DFT results

Calculations on PbMgAsP (space group I2<sub>1</sub>2<sub>1</sub>2<sub>1</sub>) with PET-OMat-S (machine-learned potential) yield a lowest Γ-point phonon frequency excluding acoustic modes (imaginary reported as negative) of 47.67 cm⁻¹.
With HSE06 hybrid DFT, we obtain for thallium cobalt trichloride (space group P6<sub>3</sub>/mmc) (ε<sub>biax</sub> = -0.8% in the (10-10) plane) a magnetic moment per atom of 0.60 μB per atom.